Crystal; Symmetry; expt.; Functional; Result
half-Heusler IrNbGe; -; -; TASK; electron effective mass 0.25 m_e
AlAsO4; Cmcm; AlAsO4 (trigonal, P3121): density 3.359 g/cm³; HSE06 hybrid DFT; "lattice constant a 5.304 Å; lattice constant b 7.910 Å; lattice constant c 6.037 Å; density 4.351 g/cm³; mean distance to the nearest neighbour 1.706 Å"
IrLiO2; R-3m; -; MACE-MPA-0 (machine-learned potential); lowest optical phonon at the zone centre (negative if imaginary) 144.0 cm⁻¹
SnNaAs; P6_3mc; -; PET-OMat-S+D3(BJ) (machine-learned potential); "elastic constant C44 14.58 GPa; Poisson's ratio (Hill average) 0.236"